DFT results

crystal & symmetry & system & theory & remark & result \\
\hline
the gas-phase reaction SiMe3Cl + NH3 → SiMe2Cl(NH2) + CH4 & - & - & CCSD(T)//PBE0-D3(BJ) & not checked against measurements; the barrier from the reactants' complex may be much higher & one-step activation enthalpy at 298 K relative to the separated reactants 233.5 kJ/mol \\
bcc-W(110)/hcp-Ti(0001)/bcc-W(110) trilayer with 4 atomic layers of Ti & - & bottom layer first, 15, 14 and 15 surface cells matched in that order, strain at most 1.3%, close-packed rows parallel & r2SCAN + Landauer transport & this method missed its lab check on sharp joins of pure metals; an idealized interface & resistance-area product 3.50 fΩ m²; ⟨R⟩, average electron reflection probability 73.9 %; Landauer conductance per unit area 0.2110 ×10¹⁵ S/m² \\
gaseous Ti(iPr)(OMe)3 & - & name: isopropyltrimethoxotitanium & binary-encounter-Bethe (BEB) theory on Hartree-Fock orbitals with an ωB97M-V threshold & not checked against measurements; Hartree-Fock's electronic state may differ from DFT's & Maxwell-averaged electron ionisation rate coefficient ⟨σv⟩ at T$_e$ = 2 eV 5.2e-16 m³/s; Maxwell-averaged electron ionisation rate coefficient ⟨σv⟩ at T$_e$ = 3 eV 4e-15 m³/s; Maxwell-averaged electron ionisation rate coefficient ⟨σv⟩ at T$_e$ = 5 eV 2.7e-14 m³/s; Maxwell-averaged electron ionisation rate coefficient ⟨σv⟩ at T$_e$ = 10 eV 1.5e-13 m³/s \\
reaction of the F⁻ ion with Si(SiH$_3$)F$_2$-H (a cluster model of Si) in water that breaks the Si-H bond & - & associative pathway, 3 additional explicit waters, etchant concentration 1 mol/L & ωB97M-V/C-PCM//B3LYP-D4 & this method missed its lab check & Gibbs free energy of association of the separated reactants into the reactant complex at 25 °C 25.5 kJ/mol; Gibbs energy of the first transition state relative to the separated reactants (Si-F forms and Si-O forms, 25 °C) 70.8 kJ/mol; Gibbs free energy of the intermediate (adduct) relative to the separated reactants at 25 °C 6.8 kJ/mol; G(TS2) − G(separated reactants) for Si–H cleavage with 3 H transfers at 25 °C 69.4 kJ/mol; ΔG of the product complex vs. separated reactants (25 °C) -115.2 kJ/mol \\
F diffusion in bulk fcc Al & - & - & RPBE & the same calculation in r2SCAN missed its lab check & Q (formation + migration) 0.71 eV \\
O at an interstitial site in amorphous Ga-Zn oxide (Ga:Zn = 5:1 at. ratio) & - & at a site where it rests at charge 0 as a peroxide ion, with O bonded to Ga at 1.87 Å, and O bonded to Ga at 1.87 Å, Ga at 2.11 Å & DFT-r2SCAN & a learned potential made the glass; not checked against measurements, and a related check on crystals missed; the RPA puts such levels lower in energy; one site in one model; includes a lasting rearrangement of the glass & (0/−2) charge transition level below the CBM 1.74 eV \\
RhAl & Pm$\bar{3}$m & substitutional Ti on the Rh site & RPBE & not checked against measurements; it's magnetic in only some functionals & ΔE$_f$ relative to the most stable Ti site (Rh-rich limit set by E$_f$ = 0 for a native defect) 3.39 eV; ΔE$_f$ relative to the most stable Ti site (Al-rich limit set by E$_f$ = 0 for a native defect) 0.36 eV; ΔE$_f$ relative to the most stable Ti site (midpoint chemical potentials) 1.88 eV \\
the gas-phase dissociation BCl2(SMe) → BCl2 + SMe & - & - & ωB97M-V//ωB97X-D3(BJ) & not checked against measurements & bond strength (BDE, 0 K) 4.49 eV \\
NH$_3$-mediated Si–O bond cleavage of Si(OH)$_3$-OH in water & - & associative pathway, 3 additional explicit waters, etchant concentration 1 mol/L & ωB97M-V/SMD//B3LYP-D4 & this method missed its lab check & electronic part (gas phase) of the Gibbs activation barrier at 25 °C 8.7 kJ/mol; continuum solvation contribution to the Gibbs energy of activation at 25 °C 21.8 kJ/mol; ΔZPVE term in ΔG‡ (25 °C) 18.3 kJ/mol; ΔH$_{therm}$ contribution to ΔG‡(25 °C) -8.5 kJ/mol; entropic contribution (−TΔS‡) to the Gibbs free energy of activation at 25 °C 70.1 kJ/mol \\
In-Ga-Zn oxide (amorphous, 4:2:3 metal atomic ratio) & - & O atom (bonded to 3 In and 1 Zn at 2.10 to 2.17 Å), no defects, quench #3 & r2SCAN with semicore states & such values missed their lab check; a learned potential made the glass & C_Q(¹⁷O) 2.73 MHz \\
gas-phase ligand-exchange reaction Nb(CH$_3$O)$_5$ + SiH$_2$Cl$_2$ → Nb(CH$_3$O)$_4$Cl + SiH$_2$ClOCH$_3$ & - & - & transition-state theory with Eckart tunneling on ωB97M-V//ωB97X-D3(BJ) & not checked against measurements; a lower saddle may exist; overstated, as the saddle lies below the reactants & log10 of the per-collision reaction probability at 100 °C in the high-pressure limit -4.6; log10 of the per-collision reaction probability at 200 °C in the high-pressure limit -5.1; log10 of the per-collision reaction probability at 300 °C in the high-pressure limit -5.4; log10 of the per-collision reaction probability at 400 °C in the high-pressure limit -5.6 \\
an O dangling bond (backed by three Hf) near the interface of amorphous HfO2 on monolayer MoS2 & - & 1.5 Å into the amorphous HfO2 from interface 2 & HSE06+D3(BJ) & one site in one model & net spin magnetic moment in charge state 0 1 μ_B; nearest-neighbor distance of the O atom, to Hf, charge state 0 2.247 Å; IAO atomic charge of O for the defect in charge state 0 -0.62 e; maximum on-site spin moment from Hirshfeld partitioning, on O, charge state 0 0.58 μ_B \\
gas-phase reaction MoCl5(NH3) → MoCl5 + NH3 & - & - & ωB97M(2)//PBE0-D3(BJ) & this method missed its lab check & bond-breaking enthalpy at 298 K 107.2 kJ/mol \\
B-doped wurtzite GaN with B on 8.33% of cation sites & - & (0001) film with ε$_{xx}$ = ε$_{yy}$ = +3% in the film plane, one Ga$_{44}$B$_4$N$_{48}$ SQS supercell, all dipoles reversed together via the layered hexagonal structure & DFT (LDA) & - & ferroelectric polarization P$_s$ along c, half of the total reversal 2P_s 129.8 μC cm⁻² \\
wurtzite Al0.75Sc0.25N with Gd on 4.17% of the cation sites & - & stress-free, one quasi-random Al34Sc12Gd2N48 cell, uniform polarization reversal through the layered hexagonal structure & DFT-PBEsol & - & ferroelectric polarization P$_s$ along c, half of the total reversal 2P_s 112.8 μC cm⁻² \\
tetragonal (P42/nmc) HfO2 with Be on 3.12% of the cation sites and compensating vacancies on 1.56% of the O sites & - & clamped to the polar phase's (001) plane at -2% biaxial strain, in its own lowest orientation, one quasi-random Hf31BeO63 cell & DFT (LDA) & not checked against measurements; the tetragonal cell is distorted, and is tetragonal only on average & smallest pseudocubic lattice constant 4.892 Å; median of the three pseudocubic lattice parameters 5.057 Å; long-axis lattice parameter of the pseudocubic cell 5.078 Å \\
MgCl2(10-14) & - & reaction MgI* + Cl* → Mg vacancy + MgClI(g) at a top Mg atom (originally bonded to 5 Cl), 1.56 nm² cell & RPBE//r2SCAN+rVV10 & not checked against measurements & energy change on desorption of the etch product 1.67 eV \\
bare Ru(0001) & - & C atom (bonded to H and C, and to 3 Ru of the surface; one of 2 alike) of intact adsorbed C2H2, coverage 0.99 per nm² & RPBE ΔSCF on r2SCAN+rVV10 geometries & - & C 1s core-level binding energy relative to E$_F$ (calibrated against one experimental peak) 283.92 eV \\
ZrB$_2$ & P6/mmm & Mo interstitial & PBEsol on r2SCAN geometries & not checked against measurements; may not be converged with the cell's size; it pushes an atom of B off its site & impurity formation energy of Mo with μ_Mo = E$_{bulk}$(Mo) 12.23 eV \\
hexagonal MoTe$_2$ & - & Si interstitial & DFT-HSE06 & - & shortest Si–Mo bond length, q = 0 2.34 Å \\
Pt$_2$Si & I4/mmm & - & DFT-PBEsol & not checked against measurements & Schottky disorder energy per formula unit, well-separated vacancies 3.88 eV; antisite pair formation energy (non-interacting defects) 5.57 eV; Pt Frenkel pair formation energy for well-separated defects 3.77 eV; Si Frenkel pair formation energy for well-separated defects 4.02 eV \\
H2O adsorbed on bare monoclinic ZrO2(-111) & - & coverage 0.75 per nm², intact & ωB97M-V//r2SCAN+rVV10 & at best metastable, as a reacted form is lower in r2SCAN+rVV10 & electronic adsorption energy ΔE$_{ads}$, exothermic negative -1.31 eV \\
HfZrO$_4$ & Pc & substitutional Ga on the Hf site adjacent to an O monovacancy, alloy with ordered site occupancies, energetically preferred defect structure taken separately for each charge & DD-r2SCAN & the supercell may bias an open shell's anisotropy; not checked against measurements & ∂E^f/∂ε$_{biax}$, (001) plane, tensile ε > 0, q = +2, E$_F$ = VBM 106 meV/%; strain coefficient of the formation energy for uniaxial stress along [100], tension positive, charge state q = +2, E$_F$ = VBM 3 meV/% \\
H-covered Si(001)-2×1 & - & reaction SiH3(g) + H* → SiH4(g) (abstraction by a radical) at a surface Ge atom next to Ge, 2.36 nm² cell & transition-state theory on HSE06-D3(BJ)//r2SCAN+rVV10 with a ωB97M-V cluster correction & r2SCAN+rVV10 missed its lab check on barriers & log10 of the reaction rate per free site in s⁻¹ from the gas at 1 Torr and 400 °C 2.9; log10 of the reaction rate per free site in s⁻¹ from the gas at 1 Torr and 600 °C 3.2; log10 of the reaction rate per free site in s⁻¹ from the gas at 1 Torr and 800 °C 3.4; log10 of the reaction rate per free site in s⁻¹ from the gas at 1 Torr and 1000 °C 3.6; log10 k$_{ads}$→TS (k in s⁻¹) at 400 °C 10.3; log10 k$_{ads}$→TS (k in s⁻¹) at 600 °C 10.9 \\
amorphous Al2O3 with 7.2 OH per nm² & - & reaction C3H7O* + H2 → iPrOH + H* at a full inhibitor layer of isopropanol (bound by iPrOH + OH* → C3H7O* + H2O; 3.6 per nm²), 1.11 nm² cell & optB88-vdW//r2SCAN+rVV10 & r2SCAN+rVV10 missed its lab check on layers' densities and losses; one patch of a glass that a learned potential made; the slab has a lower form & activation barrier from the adsorbed state 1.68 eV; ΔE‡ relative to the separated reactants 1.55 eV; ΔE$_{rxn}$ (separated reactants → adsorbed products) 1.47 eV; reaction energy to the fully separated products, referenced to the separated reactants 2.52 eV; energy required to desorb the gaseous product 1.05 eV \\
gaseous SbO2F⁺ & - & doublet, cation of: fluorodioxoantimony & ωB97X-D3(BJ) & - & Sb partial atomic charge (Hirshfeld) 1.27 e; min. signed Hirshfeld charge on one O atom -0.19 e; highest q$_{Hirshfeld}$ among the O atoms 0.02 e; F partial atomic charge (Hirshfeld) -0.10 e; Hirshfeld spin on Sb 0.04; lowest Hirshfeld spin population on a single O atom -0.03 \\
gas-phase electron-impact dissociative ionization SiHBr$_2$ + e⁻ → Br⁺ + SiHBr + 2e⁻ & - & - & PBE0-D3(BJ)//ωB97X-D3(BJ) & not checked against measurements & 0 K thermochemical limit for the reaction 14.60 eV \\
non-crystalline In-Ga oxide of metal composition In:Ga = 3:1 & - & O atom (bonded to 4 In at 2.10 to 2.47 Å), no defects, quench #1 & r2SCAN with semicore states & such values missed their lab check; a learned potential made the glass & C_Q(¹⁷O) 0.93 MHz \\
atomic C adsorbed on Si-terminated CoSi2(111) precovered with 16.1 Si per nm² & - & supercell area of 1.12 nm² & RPBE//rev-vdW-DF2 & the same calculation in rev-vdW-DF2 missed its lab check on clean surfaces; the surface itself rearranges & formation energy referenced to gas-phase CH$_4$ and H$_2$ 3.22 eV; adsorption energy relative to that on the clean surface (positive = destabilized) 0.02 eV \\
clean silicon (001) surface with a 2×1 reconstruction & - & reaction PH3(g) → PH2* + H* (dissociative adsorption; PH2 goes to the Si atom and H to the C atom) at the two atoms of one dimer (bare Si and bare C), 2.36 nm² supercell & transition-state theory on RPBE//r2SCAN+rVV10 & r2SCAN+rVV10 missed its lab check on barriers & log10 of the reaction rate per free site in s⁻¹ from the gas at 1 Torr and 400 °C 0.2; log10 of the reaction rate per free site in s⁻¹ from the gas at 1 Torr and 600 °C 0.8; log10 of the reaction rate per free site in s⁻¹ from the gas at 1 Torr and 800 °C 1.2; log10 of the reaction rate per free site in s⁻¹ from the gas at 1 Torr and 1000 °C 1.5 \\
the gas-phase reaction SnCl3(OiPr) → SnHCl3 + Me2CO & - & - & transition-state theory on ωB97M-V//PBE0-D3(BJ) & not checked against measurements & common logarithm of the unimolecular rate coefficient in the high-pressure limit (s⁻¹), 200 °C -7.7; common logarithm of the unimolecular rate coefficient in the high-pressure limit (s⁻¹), 300 °C -4.1; common logarithm of the unimolecular rate coefficient in the high-pressure limit (s⁻¹), 400 °C -1.5 \\
the gas-phase reaction LaCp2(SiMe3) → LaCp2 + SiMe3 & - & - & a collision-limit estimate on PBE0-D3(BJ) & not checked against measurements & maximum possible log10 k∞ at 200 °C, k∞ in s⁻¹ -5.5; maximum possible log10 k∞ at 300 °C, k∞ in s⁻¹ -1.2; maximum possible log10 k∞ at 400 °C, k∞ in s⁻¹ 1.7 \\